Computed values

crystal, symmetry, system, method, remark, result
Lu2ZrO5, Cmcm, "interstitial H, in the growth that favours it most", r2SCAN with HSE06 band edges, further charges may be stable, formation energy with Fermi level at valence band top (charge +1) -2.15 eV; formation energy with Fermi level at valence band top (charge 0) 2.58 eV; formation energy with Fermi level at valence band top (charge -1) 5.62 eV
Ca4AsPO, No. 107, "calcium vacancy defect, site 4b at 0 0.5 0.17, in the growth that favours it most", r2SCAN with HSE06 band edges, further charges may be stable, formation energy with Fermi level at valence band top (charge +4) 3.09 eV; formation energy with Fermi level at valence band top (charge -1) 2.79 eV; formation energy with Fermi level at valence band top (charge -2) 2.85 eV
BaMg2Sb2, P-3m1, "Er on Ba's site, in the growth that favours it most", r2SCAN+rVV10 with HSE06 band edges, -, formation energy with Fermi level at valence band top (charge +1) -0.29 eV; formation energy with Fermi level at valence band top (charge 0) 1.05 eV
clinosafflorite (cobalt diarsenide), -, "cobalt vacancy defect, in the growth that favours it most", r2SCAN with HSE06 band edges, further charges may be stable, formation energy with Fermi level at valence band top (charge +1) 2.72 eV; formation energy with Fermi level at valence band top (charge 0) 2.99 eV
HgMg3Te4, No. 215, "aluminum-for-magnesium substitution, in the growth that favours it most", r2SCAN+rVV10 with HSE06 band edges, -, formation energy with Fermi level at valence band top (charge +1) -0.97 eV; formation energy with Fermi level at valence band top (charge 0) 0.99 eV; formation energy with Fermi level at valence band top (charge -1) 3.15 eV
barium digermanate, No. 64, "aluminum-for-germanium substitution, site 8f at 0 0.17 0.82, in the growth that favours it most", r2SCAN with HSE06 band edges, further charges may be stable, formation energy with Fermi level at valence band top (charge 0) 1.10 eV; formation energy with Fermi level at valence band top (charge -1) 2.62 eV
beta-aluminum fluoride, -, "hydrogen in an interstitial position, in the growth that favours it most", r2SCAN with HSE06 band edges, -, formation energy with Fermi level at valence band top (charge +1) -3.05 eV; formation energy with Fermi level at valence band top (charge 0) 3.75 eV; formation energy with Fermi level at valence band top (charge -1) 11.31 eV
Ba4MgSi2N6, Fddd, "P on Si's site, in the growth that favours it most", r2SCAN with HSE06 band edges, -, formation energy with Fermi level at valence band top (charge +1) -1.67 eV; formation energy with Fermi level at valence band top (charge 0) 0.87 eV; formation energy with Fermi level at valence band top (charge -1) 4.22 eV